Compound	Space group	Method	Result
ScGeSe	P4/nmm	DFT (r2SCAN)	mean interband ε2 from 800 to 2500 nm 12
Sr2RhIrO6	C2/m	DFT (r2SCAN)	magnetic moment 0.0 μB/atom
Tl2Cu2PuSe4	C2/m	hybrid DFT (HSE06)	calculated band gap 0.4 eV
MgAu4In	Cmmm	DFT (r2SCAN)	absorption of a small sphere in water (400 to 700 nm) 21 μm²/μm³; absorption of a small sphere in water (700 to 1350 nm) 2.1 μm²/μm³